Simulation summary

Calculations on K2VNbO6 (Fm-3m) with PBE yield a crystal density of 4.369 g cm⁻³, an average distance from each atom to its closest neighbor of 2.094 Å, a length of lattice vector a of 7.849 Å and a mean bond length between the V site and its 6 nearest neighbours of 1.912 Å. With HSE06@PBE, we obtain for B1 CsF a theoretical E_g (direct) of 7.726 eV. With PBE, we obtain for In3P2As (I-4m2) a reciprocal of the direction-averaged inverse hole effective mass of 0.067 m_e, an arithmetic mean of the Voigt and Reuss shear moduli of 27.50 GPa, a Young's modulus (Voigt–Reuss–Hill average) of 70.32 GPa, a C11 of 95.55 GPa and a C12 of 23.82 GPa. With HSE06, we obtain for Sr3AsSb (Pm-3m, no. 221) (at a pressure of 1 GPa) a theoretical E_g (direct) of 0.867 eV. With PBEsol, we obtain for Sc3Al5N8 (Cm) a reciprocal of the direction-averaged inverse hole effective mass of 2.857 m_e. With PBE, we obtain for GaSb (P4/mmm, no. 123) a cell volume per atom of 24.5 Å³/atom. Calculations on GeBiSbSe4 (I-4m2, no. 119) with PET-OMat-S (machine-learned potential) yield a cell volume per atom of 27.4 Å³/atom. With LDA, we obtain for Ti3VSi4 (Pm, no. 6) a theoretical band gap E_g of 0.00 eV. With PBE, we obtain for Na3Cl2Br (P-6m2, no. 187) a length of lattice vector a of 4.010 Å, a c-axis lattice parameter of 10.64 Å, a crystal density of 2.463 g cm⁻³ and an average distance from each atom to its closest neighbor of 2.892 Å. With PBEsol, we obtain for WMo (Pmm2) (-1.2% uniaxial strain along [010]) an electronic density of states near the Fermi level (within about 0.2 eV) of 0.546 states/eV per atom and an axial stress under uniaxial loading (tensile positive) of -4.066 GPa. With PBE, we obtain for ZrTiH2 (Pmmm, no. 47) ((010)-plane biaxial strain: -1%) a cell volume per atom of 11.5 Å³/atom. Calculations on ScInO3 (C2/m) with SevenNet-0 (machine-learned potential) yield a bulk modulus of 133 GPa.